DFT results

Al1 N5 Sc2 Y2 (space group No. 107) / PET-OMat-S (machine-learned potential) / volume 13 Å^3/atom